DFT results

At the PBE0-D4//rev-vdW-DF2 level, solid Ru(cod)(C7H5F3) (C7H5F3 has SMILES FC(F)(F)c1ccccc1) (crystalline molecular solid of P212121 symmetry, 4 formula units per primitive unit cell) (remark: the same calculation in rev-vdW-DF2 missed its lab check on differences between like compounds) shows a magnitude of the static lattice energy (vibrations neglected) of 93.8 kJ/mol, a ΔH$_{sub}$(298 K) estimated as ΔE$_{static}$ − 2RT of 88.8 kJ/mol and a static sublimation energy (D4 dispersion term only) of 103.0 kJ/mol. According to HSE06, regular Si–O bond near the interface between amorphous SiO$_2$ and amorphous HfO$_2$ on top of it (1.3 Å into the amorphous SiO2 from interface 1, total charge 0, reaction: Si-O + HF → Si-F + H-O) (remark: one path at one site in one model; an end point may not be fully relaxed; more than one step, with one saddle converged; not checked against measurements) has a relative energy of the transition state (zero: separated neutral site and HF gas molecule) of 1.44 eV. According to r2SCAN, an O atom (bonded to 3 In and 1 Zn; 3.68 Å from the defect) at an O vacancy holding one H (charge +1; as H on metal; the missing O was bonded to 1 In, 2 Ga and 1 Zn; nearest metals Ga at 1.8 Å, Zn at 2.0 Å, Ga at 2.3 Å, In at 2.6 Å and In at 3.3 Å) in amorphous multicomponent oxide with In, Ga and Zn cations in a mole ratio of 2:1:3 (remark: not checked against measurements; a learned potential made the glass; without the cell's charged background, about 0.2 eV higher per unit of positive charge; with the core hole its sign may differ) has a ΔE$_B$(O 1s, initial state) with respect to the pristine-film O average of -0.08 eV and an initial-state O 1s core-level binding energy shift relative to the same atom in the defect-free structure of 0.05 eV. At the rev-vdW-DF2//r2SCAN+rVV10 level, SiHMe3 adsorbed on 4H-SiC(0001), with one H on each top Si atom (coverage 1.02 × 10¹⁴ cm⁻², molecular state) (remark: not checked against measurements) shows an energy of adsorption, negative when adsorption is favorable of -0.26 eV. According to HSE06, a vacancy of Al in alpha-Al2O3 in R-3c (charge +2, spin 3/2, about C1 symmetry, nucleus: O with 4 Al at 1.86 to 2.06 Å, 2.29 Å from the atom with the most spin) (remark: a lower, rearranged state exists; the state is in doubt) has a net p-electron spin within the atom's projector augmented-wave sphere of 0.129 electrons. According to transition-state theory on r2SCAN+rVV10, the reaction Ru(chd)(CO)2* + H2 → Ru(chd)(CO)2(H2) (which leaves the surface) on amorphous SiO2 with 4.1 OH per nm², carrying the product of Ru(chd)(CO)3 → Ru(chd)(CO)2* + CO (1.45 nm² supercell, gas pressure 10 Pa) (remark: not checked against measurements; a higher saddle may lie on the way; one patch of a glass that a learned potential made; the precursor's own reaction is doubtful; the slab has a lower form) has a lg(r$_{net}$ / s⁻¹) per site, competing pathways excluded, T = 150 °C of 1.7, a lg(r$_{net}$ / s⁻¹) per site, competing pathways excluded, T = 250 °C of 2.2, a lg(r$_{net}$ / s⁻¹) per site, competing pathways excluded, T = 350 °C of 2.6 and a lg(r$_{net}$ / s⁻¹) per site, competing pathways excluded, T = 450 °C of 2.9. According to r2SCAN, a Zn atom (bonded to 4 O; 3.17 Å from the defect) at an O vacancy holding one H (charge +1; as H on metal; the missing O was bonded to 3 In; nearest metals In at 1.9 Å, In at 2.1 Å, In at 2.1 Å, Zn at 3.2 Å and Zn at 3.4 Å) in amorphous InGaZnO4 of low density (4.75 g/cm³) (remark: such values missed their lab check; a learned potential made the glass) has a ⁶⁷Zn quadrupolar coupling constant C_Q of 27.7 MHz and an EFG asymmetry parameter η of 0.26. At the PBEsol level, wurtzite GaN with Sc on 50% of the cation sites, with the dopants confined to every second basal plane (stress-free, Ga24Sc24N48 cell) shows a lattice parameter a of 3.359 Å and a cell length c of 5.222 Å. According to DD-PBE0, O-site N in amorphous Ga-Zn mixed oxide ([Ga]:[Zn] = 1:5) (O site, originally CN = 4 with r(O–Zn) = 1.82, 2.05, 2.12, 2.18 Å) (remark: a learned potential made the glass; not checked against measurements, and a related check on crystals missed; one site in one model) has a transition level ε(+1/-1) measured down from the CBM of 1.76 eV and a transition level ε(+1/-1) measured from the VBM of 1.80 eV. At the r2SCAN + T-matrix and Boltzmann transport level, a Ca-on-In substitution in InAs (defect charge -1, concentration 1e20 cm⁻³, carrier-phonon scattering not included) (remark: this method missed its lab check on dopants that give free carriers; the defect's scattering is probably a little low; the host's gap nearly or wholly closes in this functional) shows an average phonon-defect scattering rate at 0.5 THz of 0.41 ns⁻¹, an average phonon-defect scattering rate at 1 THz of 22 ns⁻¹, an average phonon-defect scattering rate at 1.5 THz of 67 ns⁻¹ and an average phonon-defect scattering rate at 2 THz of 33 ns⁻¹. At the HSE06 on r2SCAN geometries level, an O atom (bonded to 3 Ga at 1.89 to 1.94 Å) (the higher in coupling of 2 such) in am-Ga$_2$O$_3$ (non-defective cell, melt-quench realization 3) (remark: such values missed their lab check; a learned potential made the glass) shows a C_Q(¹⁷O) of 7.42 MHz. According to r2SCAN+rVV10, one NH3 molecule in Si$_4$O$_5$N$_2$ in non-crystalline form (solute at rest in its lowest-energy site in one amorphous cell, centred 2.17 Å from the nearest atom of the solute-free host, minimum solute–host separation r(N–Si) = 1.98 Å) (remark: a learned potential made the glass) has a highest harmonic frequency of the guest (host atoms fixed) of 3480 cm^-1, a 2nd highest guest harmonic frequency in the frozen-host approximation of 3440 cm^-1, an ω$_{harm}$ of the guest (3rd highest mode, fixed host) of 3350 cm^-1, a harmonic vibrational frequency of the guest's 4th highest mode with the glass atoms frozen of 1630 cm^-1, a harmonic vibrational frequency of the guest's 5th highest mode with the glass atoms frozen of 1610 cm^-1 and a harmonic vibrational frequency of the guest's 6th highest mode with the glass atoms frozen of 1350 cm^-1. At the LAK on r2SCAN geometries level, an In atom (neighbours O at 2.11, 2.19, 2.19, 2.25, 2.30 and 2.44 Å; nearest metal In at 3.38 Å; 4.67 Å from the defect) at an O vacancy (charge +1; the missing O was bonded to 3 In; nearest metals In at 2.0 Å, In at 2.0 Å, In at 2.3 Å, Zn at 3.4 Å and Zn at 3.5 Å) in amorphous In-Zn oxide (In:Zn = 5:1) (remark: a learned potential made the glass; it may ionize in a larger cell; this form is never the stable one in HSE06) shows a s-like net spin within the atom's PAW radius of 0.003 electrons, an α minus β p-electron population in the atom's PAW sphere of 0.001 electrons and a n$_d$↑ − n$_d$↓ in the atom's PAW sphere of 0.000 electrons. According to r2SCAN+rVV10//rev-vdW-DF2, Cu(CF$_3$C(O)CC(CF$_3$)O)* → Cu* + CF$_3$C(O)CC(CF$_3$)O* over the Al-terminated θ-CuAl$_2$ (001) surface (remark: this method puts whole depositions too far uphill; the surface itself rearranges) has a reaction energy at infinite separation of the adsorbed species of -0.35 eV. At the BEEF-vdW on rescaled rev-vdW-DF2 geometries level, F occupying a single Ru vacancy in CsCl-type RuSi, 0.2 Å below the mixed Ru–Si termination of the (110) surface (F does not stay on-site when relaxed) (remark: the same calculation in rev-vdW-DF2 missed its lab check on pure metals) shows a ΔE for host + HF(g) → host with F replacing one Ru + ½ H$_2$(g) + Ru(s) of 0.73 eV and an E$_{segr}$ from a like site at 4.2 Å depth to this site (negative if exothermic) of -3.57 eV. According to r2SCAN, an O atom (bonded to 1 In and 3 Zn; 2.59 Å from the defect) at an O vacancy holding two H (charge 0; as two H on metals; the missing O was bonded to 1 In and 3 Zn; nearest metals Zn at 2.0 Å, Zn at 2.1 Å, In at 2.4 Å, Zn at 2.6 Å and Zn at 2.6 Å) in amorphous In-Zn-O with In:Zn = 1:5 (remark: such values missed their lab check; a learned potential made the glass; the sign means little, as η is near 1) has a C_Q(¹⁷O) of -2.51 MHz and an EFG asymmetry parameter η of 0.97. According to unimolecular rate theory on CCSD(T)//PBE0-D3(BJ), gaseous TiCl4 (10 Pa in 100 Pa of N2) (remark: the same calculation in ωB97M-V missed its lab check on main-group rates) has an upper bound on the total one-step unimolecular decomposition rate constant, as log10(k/s⁻¹), at 100 °C of -35.1, an upper bound on the total one-step unimolecular decomposition rate constant, as log10(k/s⁻¹), at 200 °C of -24.4, an upper bound on the total one-step unimolecular decomposition rate constant, as log10(k/s⁻¹), at 300 °C of -17.6 and an upper bound on the total one-step unimolecular decomposition rate constant, as log10(k/s⁻¹), at 400 °C of -13.0. At the r2SCAN+rVV10 level, ClF3 adsorbed on hydroxylated monoclinic HfO2(-111), with 2.3 terminal OH, 2.3 bridging OH and 2.3 H2O per nm² (coverage 0.76 per nm², intact) (remark: partly dissociated, with a bond stretched by over 18%) shows a distortion energy of the surface on adsorption of 1.20 eV, an E$_{def}$(adsorbate) of 1.32 eV, a ΔE$_{int}$ of the deformed adsorbate and slab of -4.38 eV, a non-local van der Waals contribution to the adsorption energy of -0.34 eV, a change in vibrational zero-point energy (ZPE) due to adsorption of 0.03 eV and a top harmonic vibrational wavenumber of the adsorbate of 609 cm^-1. According to HSE06, oxygen vacancy (V_O) close to the interface between amorphous Al$_2$O$_3$ and amorphous In$_3$GaZn$_2$O$_8$ (1.4 Å into the amorphous Al2O3 from interface 2, total charge +2, reaction: H in the O vacancy + H on a nearby anion → the vacancy + H2) (remark: one path at one site in one model; the products have a lower arrangement; not checked against measurements) has a reverse activation energy of 0.48 eV. At the rev-vdW-DF2 level, CO adsorbed on Ir(111) precovered with 4.8 CH3C per nm² (1.03 nm² cell) (remark: this method missed its lab check on clean surfaces) shows an E$_{ad}$ (negative = bound) of -2.02 eV and a change in adsorbate binding energy from the clean surface (positive = weakened, negative = strengthened) of 0.16 eV. According to transition-state theory on HSE06-D3(BJ)//r2SCAN+rVV10, the reaction N-H* + HfCl4 → N-HfCl3* + HCl (first ligand exchange) on GaN (10$\bar{1}$0) surface, NH$_2$:Ga = 1:1 and H:N = 1:1 in the top layer, NH$_2$ on Ga and H on N (0.99 nm² surface cell) (remark: r2SCAN+rVV10 missed its lab check on barriers; a higher saddle may lie on the way; the products lie above the transition state) has a log10 k (s⁻¹) for barrier crossing from the adsorbed state, 100 °C of 1.2, a log10 k (s⁻¹) for barrier crossing from the adsorbed state, 200 °C of 3.5, a log10 k (s⁻¹) for barrier crossing from the adsorbed state, 300 °C of 5.1 and a log10 k (s⁻¹) for barrier crossing from the adsorbed state, 400 °C of 6.1. According to ωB97M-V//ωB97X-D3(BJ), anion dissociation (HfHF⁻ → HfF⁻ + H, gas phase) (remark: not checked against measurements) has a dissociation energy at 0 K of 3.32 eV. At the ωB97M-V//ωB97X-D3(BJ) level, the gas-phase dissociative ionization e⁻ + MoCl4(OiPr) → MoCl4 + OiPr⁺ (rearranged) + 2 e⁻ (remark: not checked against measurements) shows a thermodynamic threshold energy at 0 K of 7.89 eV. According to HSE06 (partly with r2SCAN force constants) + T-matrix and Boltzmann transport, a F-on-P substitution in GaP (q = 0, F displaced into an interstitial–vacancy-like geometry, n$_{def}$ = 1 × 10²⁰ cm⁻³) (remark: the same calculation in r2SCAN missed its lab check) has a κ$_{lat}$(200 K) of 47.4 W m⁻¹ K⁻¹, a κ$_{lat}$(400 K) of 27.0 W m⁻¹ K⁻¹ and a κ$_{lat}$(600 K) of 19.8 W m⁻¹ K⁻¹. At the PBEsol level, MgO in Fm$\bar{3}$m, No. 225 (under (111)[$\bar{1}$$\bar{1}$2] shear, all other stress components relaxed) shows a τ$_{true}$(γ = 1.4%) of 1.58 GPa, a τ$_{true}$(γ = 3.5%) of 3.86 GPa, a τ$_{true}$(γ = 7%) of 7.31 GPa, a τ$_{true}$(γ = 10.5%) of 10.2 GPa and a τ$_{true}$(γ = 14%) of 12.5 GPa. According to LDA, rock salt-type Al$_{0.67}$Sc$_{0.33}$N:Lu (8.33% of cations) (σ = 0, single SQS configuration, Al$_{28}$Sc$_{16}$Lu$_4$N$_{48}$) (remark: not checked against measurements) has a lattice parameter a of 4.241 Å. According to LAK on r2SCAN geometries, an H atom (of a hydroxyl; nearest O at 0.972 and 2.46 Å; its O has In at 2.24 Å (which has 5 O), In at 2.31 Å (6 O), In at 2.44 Å (5 O)) at interstitial H (charge -1; as a hydroxyl; nearest metals In at 2.6 Å, In at 2.7 Å, In at 2.7 Å, In at 3.2 Å and In at 3.2 Å) in amorphous In2O3 (remark: such values missed their lab check, which had only other elements; a learned potential made the glass; it may ionize in a larger cell; metals trap two of the electrons, and in HSE06 such forms are almost never as stable as charge +1; includes a lasting rearrangement of the glass) has a ²H quadrupole coupling constant C_Q of 0.284 MHz and an EFG asymmetry parameter η of 0.03. According to ωB97M-V//ωB97X-D3(BJ), the gas-phase dissociation MoOF3⁻ → MoF3 + O⁻ (remark: not checked against measurements) has a dissociation energy at 0 K of 6.71 eV. At the LC-ωPBE-D3(BJ)/SMD//B3LYP-D4 level, H$_3$O⁺-promoted acid hydrolysis of the B–O bond of the BF$_2$–OSi(OH)$_3$ cluster in water (model of borosilicate glass) (1 M etchant, 3 more waters treated explicitly, associative channel) (remark: this method missed its lab check; in ωB97M-V/SMD it lies below a neighboring minimum, so is no barrier from that side; probably too high, as the hydronium must stay beside the bond) shows a ΔG of TS2 vs. separated reactants (H transfer, 25 °C) of 5.3 kJ/mol. At the scalar-relativistic ωB97M-V level, a pair of neutral Fe and In atoms in vacuum (lowest-energy state found, with respect to the isolated atoms) (remark: not checked against measurements) shows an energy relative to the separated atoms at R = 0.3 Å of 8110.5 eV, an energy relative to the separated atoms at R = 0.35 Å of 5463.0 eV, an energy relative to the separated atoms at R = 0.4 Å of 3810.2 eV, an energy relative to the separated atoms at R = 0.45 Å of 2749.8 eV, an energy relative to the separated atoms at R = 0.5 Å of 2013.3 eV and an energy relative to the separated atoms at R = 0.6 Å of 1067.7 eV. At the HSE06 level, a Si vacancy near the interface of pseudomorphic Si0.75Ge0.25 on Si(001) (4.8 Å into the Si0.75Ge0.25 from interface 1, at a site bonded to 4 Si) (remark: one site in one model; one charge is only metastable; the defect moves or rebonds away from this site; includes a wider rearrangement of the stack; this method missed its lab check) shows a (+1/0) charge transition level above the Si VBM of 0.05 eV and a thermodynamic transition level (+1/0), energy below the conduction band minimum of Si of 1.08 eV. At the r2SCAN level, S at the Σ9 (114)[1-10] symmetric tilt grain boundary in bcc Mo (1.19 solute atoms per nm²) (remark: this method missed its lab check) shows an E$_{seg}$ at the most stable site (reference: most stable site in bulk Mo, negative = bound) of -2.85 eV.